The (10-12) surface of LaRh3 intermetallic in P63/mmc was studied in r2SCAN meta-GGA, where its work function Φ equals 3.37 eV.
Within r2SCAN meta-GGA, the (211) surface of Ca2Ir intermetallic in Fm-3m is found to have a work function Φ of 2.91 eV.
Within r2SCAN meta-GGA, the (112) surface of praseodymium manganese germanide (PrMn2Ge2) in I4/mmm is found to have a work function Φ of 4.08 eV.
The (110) surface of K3Hg8In3 intermetallic in Immm was studied in r2SCAN+rVV10, where its work function Φ equals 2.63 eV.
Within r2SCAN meta-GGA, tetragonal YC2(110) is found to have a work function Φ of 2.40 eV.
The (331) surface of WRu2Be intermetallic in Fm-3m was studied in r2SCAN meta-GGA, where its work function Φ equals 4.71 eV.
The (012) surface of Ca2AuSi3 in Fmmm was studied in r2SCAN meta-GGA, where its work function Φ equals 3.77 eV.
Within r2SCAN meta-GGA, the (211) surface of Au2TiAl in Fm-3m is found to have a work function Φ of 4.32 eV.
The (10-14) surface of Bi2Se in P-3m1 was studied in r2SCAN+rVV10, where its work function Φ equals 4.04 eV.
The (211) surface of PtO in P42/mmc was studied in r2SCAN meta-GGA, where its work function Φ equals 5.93 eV.
Within r2SCAN meta-GGA, the (101) surface of MgTa3Os4 intermetallic in I4/mmm is found to have a work function Φ of 4.37 eV.
Within r2SCAN+rVV10, A15 Nb3Te(100) is found to have a work function Φ of 3.86 eV.
Within r2SCAN meta-GGA, the (100) surface of FeCoSi2 in P21 is found to have a work function Φ of 4.63 eV.
Within r2SCAN+rVV10, the (212) surface of TiZnGa2 intermetallic in P4/mmm is found to have a work function Φ of 4.33 eV.
The (10-13) surface of CeAl2Ge2 in P-3m1 was studied in r2SCAN+rVV10, where its work function Φ equals 4.05 eV.
The (203) surface of Sc2TaN3 in Pnma was studied in r2SCAN+rVV10, where its work function Φ equals 2.19 eV.